DFT results

Crystal & Space group & System & Theory & Remark & Result & observed \\
\hline
In2AlTe4 & I-42m & - & LDA & - & near-Fermi-level density of states (DOS, window half-width ≈ 0.4 eV) 0.287 states/eV per atom & - \\
elemental iron & Fm-3m & - & MACE-MPA-0 (machine-learned potential) & - & longitudinal wave speed cL in a polycrystal 4.273 km/s; vt (polycrystal) 2.898 km/s; θD from the mean sound velocity 432.6 K & Fe (Im-3m): longitudinal speed of sound 5.9 km/s (isotropic material), transverse speed of sound 3230 m/s, or 3.23 km/s (from measured elastic properties); Fe (phase not stated): Debye temperature 453 K (32 to 95 K, calorimetric, fit over the temperature range) \\
CoPd5Cu6Sn4 & Fmmm & - & PBEsol+DMFT & - & largest local d moment surviving at long times in the paramagnet 1.139 μ_B; largest instantaneous d-shell magnetic moment 1.655 μ_B; quasiparticle mass enhancement 1/Z 1.942 & - \\
ordered W0.75Mo0.25Ru3 & Pmm2 & neutral tungsten vacancy (site 3 of 3), 32-atom cell, from the pure elements & PBEsol & - & E_form 3.65 eV & - \\
LaMn2SiN(100) surface & Cmcm & 3.8 Å film & r2SCAN & not the ground state; doubtful & spin polarization ratio near the Fermi energy -14.66 % & - \\
MgAu2AgAl2 & P-3m1 & (11-20) surface, 9.0 Å film & N12 & - & surface energy per unit area 1.06 J m-2 & - \\
ordered In0.25Ga0.5Al0.25P & P-42m & substitutional mercury on the gallium site, 1 in 8 & r2SCAN & - & cell length a 5.593 Å; c lattice constant 5.585 Å; average bond length at the dopant site (4 nearest neighbors) 2.533 Å; relative change in mean atomic volume 1.230 % & - \\
Ni4Au3 & I4/mmm & - & r2SCAN & - & near-Fermi-level density of states (DOS, window half-width ≈ 0.2 eV) 0.801 states/eV per atom; spin polarization ratio near the Fermi energy -60.56 %; max. atomic spin moment ms 0.682 μ_B & - \\